Computed values

Q: What does PBEsol give for beta-silicon nitride (P6_3/m, No. 176) (+1% biaxial strain parallel to (11-20))?
A: The strain normal to the (11-20) plane is -0.741 %.

Q: What does rev-vdW-DF2 give for Sn2Mo2SSe7 (P3m1) (+0.8% biaxial strain in the (11-20) plane)?
A: The strain normal to the (11-20) plane is -0.332 %.

Q: What does r²SCAN give for InO3Sc (P3m1, No. 156) (-1.2% biaxial strain parallel to (11-20))?
A: The strain normal to the (11-20) plane is 1.191 %.

Task: estimate the PBEsol result for CdHgSe2 (P3m1, No. 156) (-4.5% biaxial strain parallel to (11-20)).
Answer: strain normal to the (11-20) plane 5.647 %

Task: estimate the PBE result for C4GeSi4Sn (P3m1, No. 156) (-0.8% biaxial strain parallel to (11-20)).
Answer: strain normal to the (11-20) plane 0.546 %

Q: What does r²SCAN give for N6Nb5 (P6_3/mcm, No. 193) (-1% biaxial strain parallel to (11-20))?
A: The strain normal to the (11-20) plane is 0.677 %.

Task: estimate the PBEsol result for ScInAl2O6 (R3) (+1% biaxial strain in the (11-20) plane).
Answer: strain normal to the (11-20) plane -0.699 %

Task: estimate the PBE result for Co2Si6Zr (P-3m1, No. 164) (-2% biaxial strain parallel to (11-20)).
Answer: strain normal to the (11-20) plane 1.840 %

Task: estimate the PBEsol result for Al2Ga3InN6 (P3m1, No. 156) (-1% biaxial strain parallel to (11-20)).
Answer: strain normal to the (11-20) plane 0.721 %

Q: What does PBEsol give for CdSeTe5Zn5 (P3m1, No. 156) (+2.4% biaxial strain parallel to (11-20))?
A: The strain normal to the (11-20) plane is -1.768 %.

Task: estimate the PBE result for BCFe (P6_3mc, No. 186) (+1% biaxial strain parallel to (11-20)).
Answer: strain normal to the (11-20) plane -0.266 %

Q: What does PBEsol give for Co8NbTiW2 (P3m1, No. 156) (+2.25% biaxial strain parallel to (11-20))?
A: The strain normal to the (11-20) plane is -1.593 %.